Al2In3P4As in No. 5 by PET-OMAD-S (machine-learned potential) => cell volume per atom 23.7 Å3/atom
InZnAgTe3 in No. 8, (010) facet, thickness t = 4.5 Å by PBEsol => surface energy σ 0.26 J m⁻²
IrK4O4 in No. 12, F_O defect, 1/16 substitution by HSE06 => a-axis lattice constant 9.215 angstrom, unit-cell parameter b 6.335 angstrom, lattice constant c 6.199 angstrom, mean nearest-neighbor distance d_NN of the dopant site 2.244 angstrom, change in cell volume per atom -0.333 %
Rh2Ge, slab model of the (100) surface, about 11 Å thick, with cobalt in place of the outermost rhodium by HSE06 => calculated band gap 0.00 eV
ZnFe in No. 123, (110) facet, thickness t = 10.7 Å by r2SCAN => density of electronic states g(E) within roughly 0.2 eV on either side of the Fermi level 0.591 states/eV per atom, spin polarisation of the electronic states near the Fermi level -48.09 %, largest local magnetic moment (spin contribution) 2.940 Bohr magnetons
Ag3Ni6NbTi5 in No. 65, dopant pair: middle by r2SCAN (remark: doubtful: it includes the strain energy of another functional's geometry) => pair association energy (negative favors association) -0.046 eV
Al2AuPtCa in No. 129, neutral N_i defect, 30-atom simulation cell, with respect to the elemental phases by r²SCAN+SOC (remark: doubtful: it includes the strain energy of another functional's geometry) => formation energy E_f 0.07 eV
BiSbSe2Te in No. 160, two-dimensional (2D) nanosheet, 2-layer slab by LDA => electron affinity 5.07 eV
B4P2AsSb in No. 160, (11-20) facet, thickness t = 8.4 Å by PBEsol => valence band maximum below the vacuum level 5.08 eV
Cu2NiSr in No. 166, (10-10) facet, thickness t = 7.1 Å by r2SCAN => surface energy σ 1.35 J m⁻²
Sn3Ag12Au in No. 38, Ga_Sn defect (site 1 of 2), 1/6 substitution by HSE06 => substitutional energy 0.05 eV
Pt5Ti in No. 65, (100) facet, thickness t = 7.7 Å by r²SCAN+SOC => work function φ 5.14 eV
Al4PAsSb2 in No. 156, (11-20) facet, thickness t = 4.1 Å by HSE06 => valence band maximum below the vacuum level 5.92 eV
ReSi5N8 in No. 1, dopants close together by r²SCAN+rVV10 (remark: doubtful) => calculated largest gap near E_F 0.858 eV
Na3LiS4 in C222 by PBEsol => average ε_∞ 3.385, n_∞ (orientational average) 1.840
GdZnPO in R-3m by EV93 => magnetic moment 1.75 μ_B/atom
Zr4S2Se5Te in P3m1 by r2SCAN => density of electronic states g(E) within roughly 0.4 eV on either side of the Fermi level 0.217 states/eV per atom
CoIr3 in No. 44, (100) facet, thickness t = 4.0 Å by HSE06 => density of electronic states g(E) within roughly 0.2 eV on either side of the Fermi level 0.463 states/eV per atom, spin polarisation of the electronic states near the Fermi level 10.55 %, largest local magnetic moment (spin contribution) 2.420 Bohr magnetons
VNi5 in Cmmm, neutral V vacancy, 36-atom cell, Ni-rich by PBEsol => formation energy E_f 1.74 eV
Sc2SbTe in No. 166 by PBEsol => single-crystal elastic constant C13 53.33 GPa, single-crystal elastic constant C33 100.4 GPa, single-crystal elastic constant C44 57.52 GPa, Poisson's ratio (Voigt–Reuss–Hill average) 0.266, longitudinal wave speed c_L in a polycrystal 4.593 km/s, v_t (polycrystal) 2.592 km/s
α-iron disilicide, (101) facet, thickness t = 11.9 Å by LDA (remark: doubtful: it includes the strain energy of another functional's geometry) => surface energy σ 1.89 J m⁻²
InAgAu in No. 107, Mg_In defect, 20% Mg-doped by OFR2 => density of electronic states g(E) within roughly 0.4 eV on either side of the Fermi level 0.298 states/eV per atom
InCuPd2 in No. 156, (11-20) facet, thickness t = 7.3 Å by PBEsol => calculated band gap 0.00 eV
ordered WS0.5Te1.5 in No. 164, Ta_W defect (next to 6 Te), 1/12 substitution by SCAN (remark: doubtful: the moment doesn't fit the electron count, so bands are partly filled on this k-mesh) => total spin magnetic moment of the cell 0.562 Bohr magnetons, largest local magnetic moment (spin contribution) 0.077 Bohr magnetons
NdTiGe in P4/nmm by HSE06 => calculated band gap 0.00 eV
Sn4CdTe5 in No. 79, (110) facet, thickness t = 20.9 Å by r²SCAN+SOC => work function φ 4.35 eV
Zn3Mg3Se5O in No. 155 by PBEsol => maximum phonon frequency at Γ (simulation cell) 569.8 cm⁻¹
PdIr2Zr in No. 123, W_Zr defect, 1/8 substitution by r2SCAN => a-axis lattice constant 3.989 angstrom, lattice constant c 3.892 angstrom, average distance from the dopant site to its 12 nearest neighbors 2.739 angstrom, change in cell volume per atom -0.808 %
Ba2SiO2S2 in No. 11 by r²SCAN+D4 => average electron effective mass 0.67 m_e
Ag2SiTe3 in No. 36, (010) facet, thickness t = 11.4 Å by r2SCAN => valence band maximum below the vacuum level 5.22 eV
ScCuOS in P4/nmm, (101) surface, 9.9 Å film by PBEsol => mean nearest-neighbour (NN) spacing 2.093 angstrom, geometric slab thickness excluding atomic radii 9.835 angstrom, shortest nearest-neighbor distance 1.979 angstrom
zinc oxide in No. 216, Co_Zn defect, 1/16 substitution by r2SCAN => total spin magnetic moment of the cell 3.032 Bohr magnetons, largest local magnetic moment (spin contribution) 2.608 Bohr magnetons